Simulation summary

YBi$_2$Cu$_2$O$_4$Se$_2$ (I4/mmm), r2SCAN structure
functional: PBEsol
v$_F$ (Fermi-surface average): 3.48 ×10⁵ m/s